Simulation summary

crystal & case & theory & remark & change in transition-state energy from the clean surface, with both energies relative to the gas [eV] \\
\hline
reaction MoCp(CO)2(NO)* → Mo(cyclo[CCHCHCHCH])(CO)2(NO)* + H* on Mo(321) precovered with 10.8 NH per nm² & slab cell with a surface area of 1.67 nm² & optB88-vdW//rev-vdW-DF2 & the same calculation in rev-vdW-DF2 missed its lab check on clean surfaces' barriers; the barrier may be far too high, as the path may not begin at the reactant's lowest pose; it binds differently on the clean surface & 4.35 \\
the reaction N2H4* → 2 NH2* on Ru(10-15) precovered with 0.6 cymene per nm² & 1.69 nm² cell, cymene: p-cymene & RPBE//rev-vdW-DF2 & the search may have missed a lower arrangement of the layer; the clean surface's cell may differ in width & 0.39 \\
surface reaction SiCl$_{4}$(a) → SiCl$_{3}$(a) + Cl(a) on the Si termination of tetragonal WSi$_{2}$(112) in the presence of 4.8 preadsorbed Cl atoms per nm² & slab cell with a surface area of 1.24 nm² & r²SCAN+rVV10//rev-vdW-DF2 & the same calculation in rev-vdW-DF2 missed its lab check on clean surfaces' barriers; the barrier may be too high, as the path starts above the reactants' lowest state; the surface itself rearranges; the layer rearranges into a higher form than its reference, and a lower one may exist; the clean surface's value is doubtful & 1.45 \\
Cl elimination from adsorbed SiCl$_{4}$ to adsorbed SiCl$_{3}$ on Si-terminated PtSi(011) (lattice axes b < a < c) carrying 17.7 Pt/nm² & slab cell with a surface area of 1.58 nm² & rev-vdW-DF2 & this method missed its lab check on clean surfaces' barriers; the saddle is mainly another motion than the bond's breaking; it binds differently on the clean surface & -0.55 \\
the reaction Rh(C2H4)2(acac)* + O* → Rh(C2H4)2* + CH3C(O)2CHC(CH3)O* on Rh(211) precovered with 7.9 O per nm² & 1.78 nm² cell, acac: acetylacetonate & r²SCAN+rVV10//rev-vdW-DF2 & the same calculation in rev-vdW-DF2 missed its lab check on clean surfaces' barriers; the barrier may be too high, as the path starts above the reactants' lowest state; only an estimate, as no saddle converged; the slab's lower magnetic state isn't used; it binds differently on the clean surface; the clean surface's cell may differ in width; the clean surface's value is doubtful & 4.39 \\
reaction MoH2Cp2* → MoH2(cyclo[CCHCHCHCH])(Cp)* + H* on Si-terminated tetragonal MoSi2(112) precovered with 3.0 (Cp) per nm² & slab cell with a surface area of 1.65 nm² & RPBE//rev-vdW-DF2 & the search may have missed a lower arrangement of the layer; it binds differently on the clean surface & 1.40 \\
the reaction RuCl4* + Si* → RuCl3* + SiCl* on Ru/Si-terminated CsCl-type RuSi(110) precovered with 14.4 Si per nm² & 0.97 nm² cell & rev-vdW-DF2 & this method missed its lab check on clean surfaces' barriers; the surface itself rearranges; only an estimate, as no saddle converged; it binds differently on the clean surface & 2.85 \\
the reaction Cu(Me-amd)* → Cu* + Me-amd* on Al-terminated θ-CuAl2(001) precovered with 6.8 CH3 per nm² & 1.46 nm² cell, Me-amd: N,N'-dimethylacetamidinate & RPBE//rev-vdW-DF2 & the saddle has no imaginary mode on a rigid slab; the surface itself rearranges; the layer rearranges into a higher form than its reference, and a lower one may exist; the clean surface was searched harder than the layer & 2.10 \\
reaction TiCpCl3* + H* → TiCpCl2* + HCl* on Si-terminated C54-TiSi2(111) precovered with 13.9 H per nm² & slab cell with a surface area of 1.36 nm² & RPBE//rev-vdW-DF2 & the surface itself rearranges; may include a further rebuilding of the surface; the clean surface's value is doubtful; it binds differently on the clean surface & 0.02 \\
the reaction AlI3* → AlI2* + I* on Al-terminated γ-TiAl(110) precovered with 4.4 N(CH3)2 per nm² & 1.37 nm² cell & optB88-vdW//rev-vdW-DF2 & the same calculation in rev-vdW-DF2 missed its lab check on clean surfaces' barriers; the saddle has no imaginary mode on a rigid slab; the layer rearranges into a higher form than its reference, and a lower one may exist; the clean surface's value is doubtful; it binds differently on the clean surface & 2.43 \\
the reaction Si2H6* → SiH3SiH2* + H* on Si-terminated Mo3Si(110) precovered with 17.7 F per nm² & 1.35 nm² cell & rev-vdW-DF2 & this method missed its lab check on clean surfaces' barriers; the surface itself rearranges; the layer rearranges into a higher form than its reference, and a lower one may exist; it binds differently on the clean surface & 3.70 \\
reaction CoCp2* → Co(cyclo[CCHCHCHCH])(Cp)* + H* on Co/Si-terminated CoSi(100) precovered with 10.2 H per nm² & slab cell with a surface area of 1.56 nm² & RPBE//rev-vdW-DF2 & it binds differently on the clean surface & 0.58 \\
reaction (Cp)* → cyclo[CCHCHCHCH]* + H* on Si-terminated NiSi2(111) precovered with 7.8 O per nm² & slab cell with a surface area of 1.15 nm² & optB88-vdW//rev-vdW-DF2 & the same calculation in rev-vdW-DF2 missed its lab check on clean surfaces' barriers; the layer has a lower arrangement that the search missed; the surface itself rearranges; counts from the reactant's rearranged layer; the search may have missed a lower arrangement of the layer; may include a further rebuilding of the surface & 0.13 \\
Nb(CH$_{3}$)$_{3}$Cl$_{2}$(ads) → Nb(CH$_{2}$)(CH$_{3}$)$_{2}$Cl$_{2}$(ads) + H(ads) on NbSi$_{2}$(10$\bar{1}$2) (Si termination, Cl precoverage 7.8 nm⁻²) & slab cell with a surface area of 1.53 nm² & optB88-vdW//rev-vdW-DF2 & the same calculation in rev-vdW-DF2 missed its lab check on clean surfaces' barriers; the layer has a lower arrangement that the search missed; the surface itself rearranges; the layer rearranges into a higher form than its reference, and a lower one may exist; it binds differently on the clean surface & 2.44 \\
elementary step Ir(acac)(CO)$_{2}$* → Ir(CH$_{3}$C(O)CC(CH$_{3}$)O)(CO)$_{2}$* + H* on B-precovered Ir(211) (2.2 B/nm²) & 1.82 nm² cell, acac: acetylacetonate & optB88-vdW//rev-vdW-DF2 & the same calculation in rev-vdW-DF2 missed its lab check on clean surfaces' barriers; it binds differently on the clean surface & 0.73 \\
AlH(CH$_{3}$)$_{2}$* → Al(CH$_{3}$)$_{2}$* + H* on Al/Ni-terminated NiAl(110) with 2.4 Cp/nm² preadsorbed & slab cell with a surface area of 1.64 nm² & RPBE//rev-vdW-DF2 & the layer rearranges into a higher form than its reference, and a lower one may exist; the search may have missed a lower arrangement of the layer; the clean surface's cell may differ in width & 0.57 \\